Computed values

scandium nitride (ScN) (I4/mmm, tetragonal), neutral N interstitial, (001)-oriented, in-plane biaxial strain of -3%, supercell size 32 atoms | PBE | calculated energy gap between occupied and unoccupied states 0.000 eV
ordered GaSe0.75S0.25 (P3m1, trigonal), Pb incorporated on the Ga sublattice (site 3 of 4), 6.25% Pb doping | HSEsol (remark: doubtful: a missing or small moment may come from starting with too little spin, or none) | calculated energy gap between occupied and unoccupied states 0.000 eV | net spin magnetic moment per cell 0.000 μ_B | highest spin magnetic moment among all atomic sites 0.000 μ_B
B20 cobalt monogermanide, neutral Co-site vacancy, 32-atom simulation cell | PBEsol | calculated energy gap between occupied and unoccupied states 0.000 eV
HfSnS4 (P-3m1, trigonal), vanadium incorporated on the Sn sublattice, site fraction 1/4 | HSEsol (remark: doubtful: the step to a band edge, which was taken from another method's bands, may not hold here) | calculated energy gap between occupied and unoccupied states 0.000 eV